Calculated properties

bare Ru(0001) vs. a-SiO2 (4.1 OH/nm²), initial uptake of tricarbonyl(trimethylenemethane)ruthenium after the inhibitor acetic acid (100 Pa; a full layer wherever it stays), precursor pressure at the surface 10 Pa; transition-state theory on rev-vdW-DF2//r2SCAN+rVV10 (no better than guessing on published processes) (remark: this method missed its lab check on sticking probabilities; first steps on ideal surfaces, not a film's selectivity; one patch of a glass that a learned potential made; the limits are for a further step that takes 1 s or no time; the reference surface relaxed to a lower form; the slab has a lower form; this approach missed its lab check on selectivity; uptake on Ru(0001) is rough; uptake on SiO2 may be too high); lower limit of log10 of the uptake rate on Ru(0001) over that on SiO2 (150 °C) -9.2; upper limit of log10 of the uptake rate on Ru(0001) over that on SiO2 (150 °C) -7.9